DFT results

Q: What does PBEsol give for rhombohedral BiInGa$_{2}$O$_{6}$ in R3, No. 146 (+2.4% shear strain between [1-100] and [0001])?
A: The electron effective mass is 0.56 m₀.

Task: estimate the r2SCAN result for monoclinic In$_{3}$AlN$_{4}$ in Pm, No. 6 (+1.5% biaxial strain in the (001) plane).
Answer: electron effective mass 0.10 m₀

Task: estimate the r2SCAN result for BaHf2O6Sr in P4/mmm, tetragonal.
Answer: electron effective mass 0.48 m₀

Task: estimate the r2SCAN result for trigonal SiGe in P3m1, No. 156 (+2% biaxial strain in the (10-10) plane, other dimensions held) (remark: doubtful: the k-points may have missed a band edge, or a crossing of bands).
Answer: electron effective mass 0.15 m₀

Q: What does LDA give for CsYCdSe3 in Cmcm (+2.4% shear strain between [010] and [001]) (remark: doubtful)?
A: The electron effective mass is 0.53 m₀.

Task: estimate the PW91 result for CuPt-ordered InAlP$_{2}$ in R3m, No. 160.
Answer: electron effective mass 0.32 m₀

Q: What does r2SCAN give for tetragonal LaBiAl$_{2}$O$_{6}$ in P4$_{2}$/mcm, No. 132?
A: The electron effective mass is 0.48 m₀.

Task: estimate the LDA result for Mg6CdZnS8 in Cmmm.
Answer: electron effective mass 0.31 m₀

Task: estimate the PBE result for monoclinic ScSbTe$_{3}$ in Cc, No. 9.
Answer: electron effective mass 0.61 m₀

Task: estimate the PBE+D3(BJ) result for MgCd2Zn3O6 in P3m1 (+1% biaxial strain in the (0001) plane) (remark: doubtful: the gap is so narrow that the bands may be inverted).
Answer: electron effective mass 0.12 m₀

Task: estimate the LAK result for rhombohedral SnZn$_{4}$S$_{3}$Se$_{2}$ in R3m, No. 160.
Answer: electron effective mass 0.87 m₀

Task: estimate the PBEsol result for monoclinic SrLa$_{2}$SnO$_{6}$ in P2$_{1}$/c, No. 14 (at 3 GPa).
Answer: electron effective mass 0.52 m₀

Q: What does BLYP give for rhombohedral KLiNb$_{2}$O$_{6}$ in R3, No. 146?
A: The electron effective mass is 0.99 m₀.

Q: What does PBEsol give for trigonal Cd$_{7}$ZnS$_{8}$ in P3m1, No. 156 (-0.8% biaxial strain in the (11-20) plane)?
A: The electron effective mass is 0.13 m₀.

Q: What does PBE+D3 give for hexagonal InGaS$_{2}$ in P$\bar{6}$m2, No. 187?
A: The electron effective mass is 0.16 m₀.

Q: What does PBEsol give for cubic cesium germanium tribromide in Pm$\bar{3}$m, No. 221?
A: The electron effective mass is 0.07 m₀.

Q: What does revPBE give for tetragonal Sr$_{2}$CaTi$_{2}$O$_{7}$ in I4mm, No. 107?
A: The electron effective mass is 0.61 m₀.

Task: estimate the PBE+D3 result for B2NP in P-6m2 (at 4 GPa).
Answer: electron effective mass 0.09 m₀

Q: What does PBEsol give for monoclinic BaSnS$_{2}$ in P2$_{1}$/c, No. 14 (remark: doubtful)?
A: The electron effective mass is 0.34 m₀.

Task: estimate the r2SCAN result for monoclinic Pb$_{6}$Zn$_{2}$S$_{3}$Se$_{5}$ in Pm, No. 6.
Answer: electron effective mass 0.36 m₀

Q: What does PBEsol give for inverse spinel magnesium gallate in Imma, No. 74 (remark: doubtful: the differences between the cells may be largely numerical noise or rounding)?
A: The electron effective mass is 0.26 m₀.

Q: What does PBE give for trigonal MgCdSSe in P3m1, No. 156 (+3.6% uniaxial strain along [11-20])?
A: The electron effective mass is 0.17 m₀.

Task: estimate the rev-vdW-DF2 result for orthorhombic CuBiSeCl$_{2}$ in Cmcm, No. 63.
Answer: electron effective mass 0.36 m₀

Q: What does PBEsol give for InGaAsP in Cm (-2% biaxial strain in the (010) plane) (remark: doubtful: the gap is so narrow that the bands may be inverted)?
A: The electron effective mass is 0.05 m₀.

Q: What does PBE give for monoclinic HfZrTi$_{2}$O$_{8}$ in Pm, No. 6 (remark: doubtful: the differences between the cells may be largely numerical noise or rounding)?
A: The electron effective mass is 1.67 m₀.

Q: What does GLLB-SC give for a 2D slab of HfZrS$_{4}$ (remark: doubtful)?
A: The electron effective mass is 0.44 m₀.

Q: What does r2SCAN give for rhombohedral SbInSe$_{2}$Te in R3m, No. 160 (remark: doubtful: the gap is so narrow that the bands may be inverted)?
A: The electron effective mass is 0.21 m₀.

Q: What does SCAN give for monoclinic InGa$_{3}$N$_{4}$ in Pm, No. 6?
A: The electron effective mass is 0.13 m₀.

Task: estimate the PBEsol result for Hf3TiO8 in Immm (+3% uniaxial strain along [100], other dimensions held) (remark: doubtful).
Answer: electron effective mass 1.57 m₀

Q: What does GLLB-SC give for monoclinic Ga$_{3}$AlP$_{3}$As in Cm, No. 8 (+3% biaxial strain in the (010) plane)?
A: The electron effective mass is 0.22 m₀.

Q: What does PBE+D3 give for monoclinic Ga$_{8}$Te$_{3}$Se$_{3}$S$_{2}$ in Pm, No. 6 (+4.5% shear strain between [100] and [010])?
A: The electron effective mass is 0.14 m₀.

Q: What does PBEsol give for Li2NiH4 in I4/mmm?
A: The electron effective mass is 0.41 m₀.